intermetallic La$_2$Au$_4$AgGa$_3$ (space group C222), Sn$_{Ga}$ center (4-fold site), 1 of 9 replaced; HSE06; density of states within about 0.4 eV of the Fermi level: 0.454 states/eV per atom
niobium silicide (NbSi) (space group P2$_1$3); HSE06; density of states within about 0.4 eV of the Fermi level: 0.327 states/eV per atom
ordered InGaSn$_{0.5}$Ge$_{0.5}$Te$_3$ (space group Amm2); PBEsol; density of states within about 0.4 eV of the Fermi level: 0.416 states/eV per atom; highest zone-centre vibration of the computed cell: 130.7 cm⁻¹; energy of mixing from InGeGaTe3 and InSnGaTe3 in the I4mm structure: 4.177 meV/atom
strontium magnesium palladium silicide (SrMgPdSi$_2$) (space group I-4m2); r2SCAN; density of states within about 0.4 eV of the Fermi level: 0.326 states/eV per atom
copper(II) oxide (space group P4$_2$/mmc), (001) biaxial strain, ε$_∥$ = +1.5%; PBEsol; density of states within about 0.4 eV of the Fermi level: 0.563 states/eV per atom
intermetallic Mg$_2$LaPt (space group Cmcm); LDA; density of states within about 0.4 eV of the Fermi level: 0.591 states/eV per atom
Ni3AgIn2 (space group P-6m2); OFR2; density of states within about 0.4 eV of the Fermi level: 0.751 states/eV per atom
intermetallic La$_2$Rh$_4$InSn$_3$ (space group P-4m2), neutral V$_{Rh}$ center (site 3 of 3), calculated in a cell of 30 atoms; PBEsol; density of states within about 0.4 eV of the Fermi level: 0.701 states/eV per atom
intermetallic ScCo$_4$Al$_8$ (space group I4/mmm), neutral Co$_{Al}$ center (next to 6 Al and 4 Co), calculated in a cell of 26 atoms; SCAN+rVV10; density of states within about 0.4 eV of the Fermi level: 0.709 states/eV per atom
tantalum niobium tungsten carbide (TaNb$_2$W$_3$C$_3$) (space group P3m1), neutral V$_{W}$ center (site 1 of 3), calculated in a cell of 36 atoms; r2SCAN; density of states within about 0.4 eV of the Fermi level: 0.373 states/eV per atom
molybdenum gallium carbide (Mo$_2$Ga$_2$C) (space group P6$_3$/mmc), Li$_{Ga}$ center, 1 of 16 replaced; HSE06; density of states within about 0.4 eV of the Fermi level: 0.352 states/eV per atom
calcium rhodium arsenide (Ca$_2$Rh$_3$As) (space group R-3m), neutral As$_{Rh}$ center, calculated in a cell of 24 atoms; rev-vdW-DF2; density of states within about 0.4 eV of the Fermi level: 0.516 states/eV per atom
monoclinic S<sub>5</sub>Te<sub>3</sub>V<sub>2</sub>W<sub>2</sub> (space group Pm); rev-vdW-DF2; density of states within about 0.4 eV of the Fermi level: 0.579 states/eV per atom
intermetallic Ca$_2$CdAg (space group P4/mmm); PBEsol; density of states within about 0.4 eV of the Fermi level: 0.706 states/eV per atom; energy of mixing from CaAg and CaCd in the Pm-3m structure: 17.69 meV/atom
niobium selenide (Nb$_5$Se$_4$) (space group I4/m), Pt$_{Nb}$ center (12-fold site), doped with 20% platinum; r²SCAN+D3(BJ)-ATM; density of states within about 0.4 eV of the Fermi level: 0.521 states/eV per atom
yttrium hexaboride (space group Pm-3m), Ba$_{Y}$ center, 1 of 4 replaced; rev-vdW-DF2; density of states within about 0.4 eV of the Fermi level: 0.114 states/eV per atom
Fe4Pt3Ni7 (space group P4/mmm), Li substituting for Ni (site 4 of 4), 7.14% Li; r2SCAN; density of states within about 0.4 eV of the Fermi level: 0.863 states/eV per atom; spin polarisation near the Fermi level: -59.82 %; net spin moment of the cell: 34.97 μB; largest spin moment on one atom: 2.997 μB
discandium carbide (space group P-3m1), Ge$_{C}$ center, doped with 5.56% germanium; r²SCAN+D3(BJ); density of states within about 0.4 eV of the Fermi level: 0.744 states/eV per atom
infinite-layer SrCuO$_2$ (space group P4/mmm), Ca$_{Sr}$ center, 1 of 8 replaced; AM05; density of states within about 0.4 eV of the Fermi level: 0.254 states/eV per atom
CsKTaBr$_4$I$_2$ (space group I-4m2); PBEsol; density of states within about 0.4 eV of the Fermi level: 0.706 states/eV per atom; highest zone-centre vibration of the computed cell: 204.6 cm⁻¹
Ge2SiC (space group R3m); GFN1-xTB (tight binding); density of states within about 0.4 eV of the Fermi level: 0.138 states/eV per atom
cesium rubidium osmium oxide (CsRb$_2$OsO$_4$) (space group I-4m2); r2SCAN (remark: doubtful: the cell's symmetry or starting geometry may have kept it from a lower structure); density of states within about 0.4 eV of the Fermi level: 0.353 states/eV per atom; spin polarisation near the Fermi level: 98.50 %
nickel aluminum selenide (Ni$_5$AlSe$_2$) (space group I4/mmm); r²SCAN+rVV10; density of states within about 0.4 eV of the Fermi level: 0.516 states/eV per atom
HfZr3NbN5 (space group I4mm), neutral Hf-on-Zr antisite (site 2 of 3), 50-atom cell; HSE06 (remark: doubtful); density of states within about 0.4 eV of the Fermi level: 0.294 states/eV per atom